carbon in Fd3̄m by RPA@r2SCAN => E − E(C2/m) -237.2 meV per atom
TeAsBr in P3m1 by CAM-B3LYP (remark: doubtful: it includes the strain energy of another functional's geometry) => E − E(C2/m) 142.6 meV per atom
AsSb in Fm-3m by rev-vdW-DF2 => E − E(C2/m) 31.59 meV per atom
SbSe₂ in Pa3̄ by PET-MAD-S 1.6 (machine-learned potential) (remark: doubtful: it includes the strain energy of another functional's geometry) => E − E(C2/m) 245.2 meV per atom
InSb in Cmcm by HSE12s (remark: doubtful: it includes the strain energy of another functional's geometry) => E − E(C2/m) -156.8 meV per atom
hexagonal gadolinium sesquioxide in P3̄m1 by rigid-ion Morse (force field) => E − E(C2/m) 66.16 meV per atom
GeO2 in I41/amd by optPBE-vdW => E − E(C2/m) -57.48 meV per atom
SrP in P6₃/mmc, initial structure: wurtzite by MS-PBEl (remark: doubtful: it includes the strain energy of another functional's geometry) => E − E(C2/m) 420.7 meV per atom